At the hybrid DFT (HSE06) level, Ag3BiSe4 [P-43m] shows a N(E) within ~0.2 eV of EF of 0.211 states/eV per atom, a GH of 11.18 GPa, a Young's modulus (Voigt–Reuss–Hill average) of 30.88 GPa, a single-crystal elastic constant C11 of 51.53 GPa, a single-crystal elastic constant C12 of 39.36 GPa and a single-crystal elastic constant C44 of 16.78 GPa.

At the DFT (LDA) level, LuRu2Ga2B [No. 123] shows a N(E) within ~0.2 eV of EF of 0.306 states/eV per atom.